* AlAsCdSe [R3m]: HSE12 V/N 25.3 Å3/atom
* AgMgSr [Fmmm]: r²SCAN V/N 28.4 Å3/atom
* BeCd3SeTe3 [Cm]: HSE06 V/N 30.2 Å3/atom
* Y2PdAs2 [P63mc]: r²SCAN V/N 22.0 Å3/atom
* AgO2Sc [C2/m]: MACE-MPA-0+D3(BJ) (machine-learned potential) V/N 13.9 Å3/atom
* BaIrNiZn [R3m]: MACE-MPA-0 (machine-learned potential) V/N 22.5 Å3/atom
* MgO4Ru [I4_1/a]: r²SCAN V/N 10.6 Å3/atom
* ordered Sn0.25Ge0.5Si0.25C [I-4]: HSE06 V/N 12.3 Å3/atom
* In3Mg2Pd2 [C2/m]: GGA-PBEsol V/N 20.0 Å3/atom
* Au3InBiSb [Amm2]: GGA-PBEsol V/N 23.4 Å3/atom
* MoRu5TaW [Cm]: HSE06 V/N 14.4 Å3/atom
* Mo5Nb2TaW [Cm]: GGA-PBEsol V/N 16.0 Å3/atom
* AuTi2 [I4/mmm]: EAM (force field) (remark: doubtful: it relaxed to a cell whose proportions differ from the given one's by over 8%) V/N 18.0 Å3/atom
* InPd2Sr [P6_3/mmc]: PET-OMAD-S (machine-learned potential) V/N 22.9 Å3/atom
* Hf2Te [C2/m]: GGA-PBEsol V/N 23.1 Å3/atom
* FeGaNbNi [I-4m2]: PET-OMat-S (machine-learned potential) V/N 13.3 Å3/atom